{"compound": "β-Si3N4", "system": "defect pair of substitutional C on the Si site and substitutional C on the N site, charge 0, Cs symmetry, local vibrational mode: the 3rd highest of 3, in a phonon gap", "method": "PBEsol at r2SCAN's lattice", "remark": "its lab check passed, but had no case like this; may lie within the host's longitudinal optical band", "harmonic wavenumber [cm-1]": 752}
{"compound": "α-Al2O3", "space_group": "R-3c", "system": "C on Al's site next to Si on Al's site, charge +2, C3 symmetry, local vibrational mode: the 2nd highest of 2, mostly of atoms other than the defect's C and Si", "method": "DFT-r2SCAN", "remark": "its lab check passed, but had no case like this", "harmonic wavenumber [cm-1]": 1047, "harmonic wavenumber (80-site cell, one k-point) [cm-1]": 1042}
{"compound": "alpha-quartz SiO2", "system": "defect pair of interstitial Li and substitutional C on the Si site, charge -1, C1 symmetry, local vibrational mode: the 2nd highest of 3, an asymmetric O-C-O stretch, in a phonon gap", "method": "HSE06 at r2SCAN's lattice", "remark": "its lab check passed, but had no case like this", "harmonic wavenumber [cm-1]": 1064}
{"compound": "diamond cubic Si", "space_group": "#227", "system": "defect pair of interstitial O and a substitutional Pt impurity, charge 0, Cs symmetry, local vibrational mode: the 2nd highest of 2, mostly of atoms other than the defect's O", "method": "DFT-r2SCAN", "harmonic wavenumber [cm-1]": 601, "harmonic wavenumber (64-site cell, one k-point) [cm-1]": 596}